Simulation summary

Within HSE, Pb2HgO2(SO4) [No. 5] is found to have a theoretical smallest valence-to-conduction band separation at the same k-point of 4.03 eV, a theoretical Eg (with SOC) of 3.73 eV and a theoretical direct gap Eg,dir with spin-orbit coupling included of 3.88 eV.

Within HSE, the silver nickel scandium fluoride Ag2NiScF7 [No. 44] is found to have a theoretical smallest valence-to-conduction band separation at the same k-point of 4.07 eV.

the barium hafnium sulfide Ba4Hf3S10 [No. 139] was studied in HSE, where its theoretical smallest valence-to-conduction band separation at the same k-point equals 1.80 eV, its theoretical Eg (with SOC) equals 1.43 eV and its theoretical direct gap Eg,dir with spin-orbit coupling included equals 1.70 eV.

Within GW (G0W0 from r2SCAN), WMo3Se2S6 [P-6m2] is found to have a theoretical smallest valence-to-conduction band separation at the same k-point of 1.33 eV, a VBM quasiparticle weight Z of 0.75, a renormalisation factor Z at the conduction-band minimum of 0.73, a theoretical Eg (with SOC) of 1.23 eV and a theoretical direct gap Eg,dir with spin-orbit coupling included of 1.23 eV.

Within r2SCAN+U, the lanthanum manganese rhodium oxide La2MnRhO6 [No. 12] is found to have a theoretical smallest valence-to-conduction band separation at the same k-point of 0.42 eV.

Within HSE, C20H14N6PdS4 [No. 2] is found to have a theoretical smallest valence-to-conduction band separation at the same k-point of 1.20 eV and a theoretical Eg (with SOC) of 1.08 eV.

Within HSE, the rubidium calcium nickel bromide Rb2CaNiBr6 [No. 225] is found to have a theoretical smallest valence-to-conduction band separation at the same k-point of 3.49 eV.

Within HSE, Hg2As3Cl [C2/c] is found to have a theoretical smallest valence-to-conduction band separation at the same k-point of 1.91 eV, a theoretical Eg (with SOC) of 1.54 eV and a theoretical direct gap Eg,dir with spin-orbit coupling included of 1.91 eV.

Within HSE, NpSeBr [No. 59] is found to have a theoretical smallest valence-to-conduction band separation at the same k-point of 2.38 eV.

the calcium lanthanum platinum oxide Ca2LaPtO6 [No. 14] was studied in HSE, where its theoretical smallest valence-to-conduction band separation at the same k-point equals 1.01 eV.

Within r2SCAN+U+rVV10, the cesium thallium manganese iodide Cs3TlMn2I8 [No. 164] is found to have a theoretical smallest valence-to-conduction band separation at the same k-point of 3.56 eV and a theoretical Eg (with SOC) of 3.11 eV.

Within HSE, K2NpCl6 [C2/m] is found to have a theoretical smallest valence-to-conduction band separation at the same k-point of 3.62 eV.

Within HSE, C4H16CoN11O3 [No. 15] is found to have a theoretical smallest valence-to-conduction band separation at the same k-point of 3.78 eV and a theoretical Eg (with SOC) of 3.75 eV.

Within r2SCAN+U, FeTi2O5 [C2/c] is found to have a theoretical smallest valence-to-conduction band separation at the same k-point of 1.55 eV.

Within r²SCAN, RbSb(AsO4)2 [No. 148] is found to have a theoretical smallest valence-to-conduction band separation at the same k-point of 3.45 eV and a theoretical Eg (with SOC) of 3.28 eV.

sodalite-type Mg4P6N12S was studied in GW (G0W0 from r2SCAN), where its theoretical smallest valence-to-conduction band separation at the same k-point equals 7.24 eV, its VBM quasiparticle weight Z equals 0.80 and its renormalisation factor Z at the conduction-band minimum equals 0.84.

Within HSE, the tantalum vanadium oxide Ta9VO25 [No. 82] is found to have a theoretical smallest valence-to-conduction band separation at the same k-point of 4.18 eV, a theoretical Eg (with SOC) of 4.06 eV and a theoretical direct gap Eg,dir with spin-orbit coupling included of 4.17 eV.

Within HSE, Hg6Si2O7 [C2/m] is found to have a theoretical smallest valence-to-conduction band separation at the same k-point of 2.76 eV, a theoretical Eg (with SOC) of 2.38 eV and a theoretical direct gap Eg,dir with spin-orbit coupling included of 2.77 eV.

the rubidium cerium uranium sulfide Rb2CeUS4 [No. 10] was studied in r2SCAN+rVV10, where its theoretical smallest valence-to-conduction band separation at the same k-point equals 0.08 eV and its theoretical Eg (with SOC) equals 0.00 eV.

Within HSE, NaAmO2(CO3) [No. 194] is found to have a theoretical smallest valence-to-conduction band separation at the same k-point of 2.45 eV.

cubic potassium cadmium trifluoride was studied in HSE, where its theoretical smallest valence-to-conduction band separation at the same k-point equals 7.07 eV and its theoretical Eg (with SOC) equals 5.10 eV.

Within HSE, C17H14O2 [No. 9] is found to have a theoretical smallest valence-to-conduction band separation at the same k-point of 2.69 eV and a theoretical Eg (with SOC) of 2.69 eV.

NaIBr [No. 12] was studied in HSE, where its theoretical smallest valence-to-conduction band separation at the same k-point equals 2.23 eV, its theoretical Eg (with SOC) equals 2.15 eV and its theoretical direct gap Eg,dir with spin-orbit coupling included equals 2.17 eV.

Ti2GeO6 [No. 72] was studied in HSE, where its theoretical smallest valence-to-conduction band separation at the same k-point equals 5.67 eV and its theoretical Eg (with SOC) equals 5.67 eV.

KSbO2 [No. 15] was studied in HSE, where its theoretical smallest valence-to-conduction band separation at the same k-point equals 2.93 eV, its theoretical Eg (with SOC) equals 2.93 eV and its theoretical direct gap Eg,dir with spin-orbit coupling included equals 2.93 eV.

Within HSE, RbAu(N3)4 [No. 15] is found to have a theoretical smallest valence-to-conduction band separation at the same k-point of 2.74 eV, a theoretical Eg (with SOC) of 2.66 eV and a theoretical direct gap Eg,dir with spin-orbit coupling included of 2.77 eV.

Rb4Na2BiP [P-6m2] was studied in r2SCAN+rVV10, where its theoretical smallest valence-to-conduction band separation at the same k-point equals 0.32 eV and its theoretical Eg (with SOC) equals 0.00 eV.

B1 strontium monoselenide was studied in HSE, where its theoretical smallest valence-to-conduction band separation at the same k-point equals 3.71 eV, its theoretical Eg (with SOC) equals 2.92 eV and its theoretical direct gap Eg,dir with spin-orbit coupling included equals 3.56 eV. In the lab, it shows a smallest direct gap of 4.47 eV (NaCl type, single crystal, 2 K, direct gap at X point) and a band gap of 3.81 eV (NaCl type, single crystal, 2 K, indirect, X conduction band to Gamma valence band).

TlAg2TcCl8 [P-1] was studied in HSE, where its theoretical smallest valence-to-conduction band separation at the same k-point equals 0.85 eV.

the iron indium oxide FeInO3 [No. 148] was studied in HSE, where its theoretical smallest valence-to-conduction band separation at the same k-point equals 3.59 eV.

Within r²SCAN, strontium tantalum oxynitride [No. 20] is found to have a theoretical smallest valence-to-conduction band separation at the same k-point of 1.51 eV and a theoretical Eg (with SOC) of 1.34 eV. When SrTaO2N (I4/mcm) is measured, the optical gap is 2.1 eV (powder, diffuse reflectance onset) and the band gap is 2.1 eV.

Al2SbTe4 [No. 126] was studied in HSE, where its theoretical smallest valence-to-conduction band separation at the same k-point equals 2.07 eV, its theoretical Eg (with SOC) equals 1.72 eV and its theoretical direct gap Eg,dir with spin-orbit coupling included equals 1.89 eV.